| Crystal | Space group | System | Functional | Remark | Result |
|---|---|---|---|---|---|
| C13H6Cl2N3O2 | P2_1/c, No. 14 | -4.5% biaxial strain in the (001) plane, other dimensions held | N12-SX | - | theoretical smallest direct gap 1.238 eV |
| Al5As2Sb3 | R3m, No. 160 | - | GGA-PBEsol | - | theoretical smallest direct gap 0.369 eV |
| ScGeIO6 | P312, No. 149 | on the lattice of ScPbIO6 | r²SCAN | doubtful: two programs disagree under PBEsol | theoretical smallest direct gap 2.353 eV |
| Ag3AuO6 | P1, No. 1 | - | B3LYP | - | theoretical smallest direct gap 2.212 eV |
| Mg2Hg3Te5 | I-4m2, No. 119 | +0.8% biaxial strain in the (001) plane | HSE06 | - | theoretical smallest direct gap 1.045 eV; energy relative to the unstrained cell 0.565 meV/atom; mean in-plane stress, positive in tension 0.327 GPa |
| CO14 | R-3m, No. 166 | - | DD-r²SCANH | - | theoretical smallest direct gap 10.37 eV; median energy of the optical transitions 16.45 eV |
| Pb5CdTe6 | P-3m1 | at 2 GPa | r²SCAN | - | theoretical smallest direct gap 1.022 eV |
| ZnSiO3 | R32 | - | GW (G0W0@PBE) | - | theoretical smallest direct gap 5.988 eV |